DFT results

We ran LDA on wurtzite-structure Al0.75Sc0.25N with 4.17% of its cation sites occupied by Gd (stress-free, one quasi-random Al34Sc12Gd2N48 cell) and found that its static permittivity perpendicular to c (at fixed strain) is 9.83 and its static permittivity along c (at fixed strain) is 13.12.
We ran r²SCAN+rVV10 on wurtzite AlN co-doped with Zn (25% of cation sites) and Hf (25% of cation sites) (stress-free, one quasi-random Al24Zn12Hf12N48 cell) and found that its static permittivity perpendicular to c (at fixed strain) is 10.31 and its static permittivity along c (at fixed strain) is 16.75.
We ran HSE06 on wurtzite GaN co-doped with Li (12.5% of cation sites) and Nb (12.5% of cation sites) (stress-free, one quasi-random Ga36Li6Nb6N48 cell) (remark: not checked against measurements) and found that its static permittivity perpendicular to c (at fixed strain) is 11.70 and its static permittivity along c (at fixed strain) is 24.49.
When AlN (wurtzite), Sc content 33.3% of all cation sites, adjacent basal planes filled in turn by Sc (stress-free, Al32Sc16N48 cell) is calculated with LDA, the static permittivity perpendicular to c (at fixed strain) is 10.06 and the static permittivity along c (at fixed strain) is 11.65.
When wurtzite-structure GaN with 50% of its cation sites occupied by Sc ((0001) film at +2% biaxial strain, one quasi-random Ga24Sc24N48 cell) is calculated with GGA-PBEsol (remark: not checked against measurements), the static permittivity perpendicular to c (at fixed strain) is 12.26 and the static permittivity along c (at fixed strain) is 20.66.
When wurtzite GaN with Sr on 12.5% of the cation sites and Ge on 12.5% of the cation sites (stress-free, one quasi-random Ga36Sr6Ge6N48 cell) is calculated with HSE06 (remark: not checked against measurements), the static permittivity perpendicular to c (at fixed strain) is 10.67 and the static permittivity along c (at fixed strain) is 11.40.
We ran r²SCAN on wurtzite AlN co-doped with Ca (8.33% of cation sites) and Ti (8.33% of cation sites) (stress-free, one quasi-random Al40Ca4Ti4N48 cell) and found that its static permittivity perpendicular to c (at fixed strain) is 9.03 and its static permittivity along c (at fixed strain) is 11.37.
We ran r²SCAN on wurtzite-structure AlN with 16.7% of its cation sites occupied by Sc (stress-free, one quasi-random Al40Sc8N48 cell) and found that its static permittivity perpendicular to c (at fixed strain) is 8.64 and its static permittivity along c (at fixed strain) is 10.94.
When wurtzite-structure Al0.83Sc0.17N with 16.7% of its cation sites occupied by Gd (stress-free, one quasi-random Al32Sc8Gd8N48 cell) is calculated with GGA-PBEsol, the static permittivity perpendicular to c (at fixed strain) is 10.82 and the static permittivity along c (at fixed strain) is 13.86.
When wurtzite Al0.67Sc0.33N with Zn on 2.08% of the cation sites and Hf on 2.08% of the cation sites (stress-free, one quasi-random Al30Sc16HfZnN48 cell) is calculated with r²SCAN+rVV10, the static permittivity perpendicular to c (at fixed strain) is 9.57 and the static permittivity along c (at fixed strain) is 13.59.
We ran r²SCAN+rVV10 on wurtzite Al0.67Sc0.33N with Zn on 4.17% of the cation sites and Hf on 4.17% of the cation sites (stress-free, one quasi-random Al28Sc16Hf2Zn2N48 cell) and found that its static permittivity perpendicular to c (at fixed strain) is 9.74 and its static permittivity along c (at fixed strain) is 13.86.
When wurtzite AlN with La on 33.3% of the cation sites ((0001) film at 0% biaxial strain, one quasi-random Al32La16N48 cell) is calculated with GGA-PBEsol (remark: not checked against measurements), the static permittivity perpendicular to c (at fixed strain) is 16.92 and the static permittivity along c (at fixed strain) is 18.71.
When wurtzite ZnO with Cd on 25% of the cation sites (stress-free, one quasi-random Zn36Cd12O48 cell) is calculated with LDA (remark: not checked against measurements; the gap is narrow, which makes responses unsure), the static permittivity perpendicular to c (at fixed strain) is 11.27 and the static permittivity along c (at fixed strain) is 11.80.
When wurtzite AlN co-doped with Mg (16.7% of cation sites) and Hf (16.7% of cation sites) (stress-free, one quasi-random Al32Mg8Hf8N48 cell) is calculated with r²SCAN+rVV10, the static permittivity perpendicular to c (at fixed strain) is 8.90 and the static permittivity along c (at fixed strain) is 11.94.
When wurtzite Zn0.67Mg0.33O with In on 8.33% of the cation sites and compensating vacancies on 4.17% of the cation sites (stress-free, one quasi-random Zn26Mg16In4O48 cell) is calculated with r²SCAN+rVV10 (remark: not checked against measurements), the static permittivity perpendicular to c (at fixed strain) is 7.36 and the static permittivity along c (at fixed strain) is 11.90.
We ran LDA on wurtzite AlN with Fe on 4.17% of the cation sites (stress-free, one quasi-random Al46Fe2N48 cell) and found that its static permittivity perpendicular to c (at fixed strain) is 8.43 and its static permittivity along c (at fixed strain) is 9.98.